DFT results

GGA-PBEsol gives CdF₆H₂Mg₃ (C2/m) (remark: doubtful: the cell and its end members may not have kept one structure) an energy of mixing from Mg3CdF8 and Mg3CdH8 in the Cmmm structure of -28.61 meV/atom. PBE+D3(BJ) predicts that CdF₂H₆Mg₃ (Amm2) (remark: doubtful: it includes the strain energy of another functional's geometry) has an energy of mixing from Mg3CdF8 and Mg3CdH8 in the Cmmm structure of -16.06 meV/atom.